{"compound": "Al2O3 (amorphous, 7.2 surface F per nm²)", "system": "C atom (in CF; bonded to F, and to O and Al of the surface) of reacted CF2 (split into CF (on Al and O) and F (on Al)), at a coverage of 0.90/nm²", "method": "PBEsol ΔSCF on r2SCAN+rVV10 geometries", "remark": "its lab check passed, but had no case like this; one small patch, and a learned potential made the glass; the surface is metastable, as it has a lower form; other products may be lower; less sure, as electrons probably drifted into a level that the hole pulls down", "C 1s BE (vs. E_vac of the adsorbate-free surface, one-point calibration to experiment) [eV]": 295.59}
{"compound": "ZrN", "space_group": "Fm-3m", "system": "P trapped at a vacancy of N, P next to 6 Zr", "method": "r2SCAN meta-GGA", "minimum P-Zr distance [Å]": 2.43, "P–vacancy distance (vacancy on the nearest ideal N site) [Å]": 0.00}
{"compound": "gas-phase abstraction Ti(N(CH3)2)2Cl2 + SiCl3 → Ti(N(CH3)2)2Cl + SiCl4", "method": "transition-state theory with Eckart tunneling on ωB97M-V//ωB97X-D3(BJ)", "remark": "not checked against measurements; overstated, as the saddle lies below the reactants", "log₁₀[k∞(100 °C)/(cm³ molec⁻¹ s⁻¹)]": -15.5, "log₁₀[k∞(200 °C)/(cm³ molec⁻¹ s⁻¹)]": -15.7, "log₁₀[k∞(300 °C)/(cm³ molec⁻¹ s⁻¹)]": -15.8, "log₁₀[k∞(400 °C)/(cm³ molec⁻¹ s⁻¹)]": -15.8}
{"compound": "breaking of the germanium-germanium bond in Ge(GeH3)(OH)2-GeH3 (a molecular model of germanium) by the OH⁻ ion in water", "system": "etchant 1 mol dm⁻³, 1 additional explicit solvent water, associative mechanism", "method": "ωB97M-V/C-PCM//B3LYP-D4", "remark": "this method missed its lab check; with so few waters the barrier may be far off; ωB97M-V's barriers for Ge and SiGe are far above those from measured etch rates", "Gibbs free energy of activation ΔG‡ at 25 °C for the greatest climb from the reactants or any previously reached minimum [kJ/mol]": 44.8, "log₁₀(k_TST/s⁻¹) per bond (25 °C, [etchant] = 1 M)": 4.9}
{"compound": "Ru(0001) surface with a (2×2) overlayer of O in hcp hollows at 0.25 ML coverage", "system": "band of the Mo-O stretch of O bonded to Mo and Ru (one mode per cell) at the reacting site after the step MoO2Cl2 → MoO2Cl* + Cl*, A_cell = 1.0 nm²", "method": "rev-vdW-DF2", "remark": "the product may have lower forms", "mean bond distance of the stretching bonds [Å]": 1.783}
{"compound": "amorphous oxide of In and Ga in the atomic ratio 1:2", "system": "O atom (neighbours Ga at 1.86 Å (which has 4 O), Ga at 1.87 Å (3 O), In at 2.27 Å (6 O); 2.2 Å from the defect) at an O vacancy (charge 0; the missing O was bonded to 1 In and 2 Ga; nearest metals Ga at 1.2 Å, In at 2.2 Å, Ga at 2.6 Å, Ga at 2.8 Å and Ga at 3.5 Å)", "method": "r2SCAN ΔSCF", "remark": "not checked against measurements; a learned potential made the glass", "O 1s core-level binding energy shift relative to the O average in the defect-free film [eV]": -0.26}
{"compound": "P6₃mc phase of GaN with 1.39% of its gallium atoms replaced by zirconium (6.1×10²⁰ cm⁻³)", "system": "neutral dopants on a regular lattice, r2SCAN cell of the dopant-free crystal, SOC off", "method": "LAK on r2SCAN geometries", "remark": "the same calculation in HSE06 missed its lab check", "optical bandgap increase with EF raised rigidly in the undoped host bands to give the same electron count [eV]": 1.049, "optical effective mass for the same electron doping modeled by a rigid Fermi-level shift in the undoped host [m₀]": 0.373, "unscreened Drude plasma frequency of the pure host with equivalent rigid-band electron doping [eV]": 1.50}
{"compound": "cubic ordered Ga0.75Al0.25P", "space_group": "#215", "system": "Ce_{Al} defect, ordered alloy", "method": "DD-RSH-CAM", "d_min(Ce–P), q = 0 [Å]": 2.70, "cerium displacement from the lattice site in the 0 charge state [Å]": 0.12}
{"compound": "amorphous mixed oxide of indium, gallium and zinc in the atomic proportions 3:1:1", "system": "O atom (bonded to 1 In, 2 Ga and 1 Zn at 1.92 to 2.20 Å), pristine, quenched model 7", "method": "r2SCAN meta-GGA", "remark": "such values missed their lab check; a learned potential made the glass", "¹⁷O quadrupolar coupling constant C_Q [MHz]": 3.53, "EFG asymmetry parameter η": 0.83}
{"compound": "rhombohedral LaAlO3", "space_group": "R-3c", "system": "vanadium (V, which isn't a vacancy) on Al's site, in its lowest form at each charge", "method": "HSE06 hybrid DFT", "remark": "rough, as the host's stress is far from linear; the supercell may bias an open shell's anisotropy; not checked against measurements", "change in formation energy per unit tensile biaxial strain in the (001) plane for charge state +1 with the Fermi level at the valence band maximum [meV/%]": -68, "strain derivative of the defect formation energy for uniaxial stress along [100] (tensile strain positive), charge state +1, EF at the VBM, minimum over defect orientations [meV/%]": -19, "max ∂E_form/∂ε for [100] uniaxial stress, tension positive, maximum taken over orientations, charge state q = +1, εF = VBM [meV/%]": -12}
{"compound": "CH4* → CH3* + H* on Ir(211) precovered with 8.2 × 10¹⁴ CH3 cm⁻²", "system": "lateral cell area: 1.09 nm²", "method": "r2SCAN+rVV10//rev-vdW-DF2", "remark": "not checked against measurements", "energy change of the surface reaction, each species adsorbed on its own [eV]": 0.55}
{"compound": "dissociation of adsorbed MoO2I2 into adsorbed MoO2I and I on Al-precovered Mo(110) (14.3 Al atoms per nm²)", "system": "lateral cell area: 1.12 nm²", "method": "r2SCAN+rVV10//rev-vdW-DF2", "remark": "the same calculation in rev-vdW-DF2 missed its lab check on clean surfaces' barriers", "saddle-point energy with respect to the gaseous reactant [eV]": -4.50, "transition-state destabilization relative to the clean surface, both energies referenced to the gas (positive = less stable) [eV]": 2.12}